DFT results

Zr monomer on Cu(111); r2SCAN+rVV10 (remark: this method missed its lab check on barriers; functionals disagree on its spin); lowest-barrier direction's hop activation energy 0.012 eV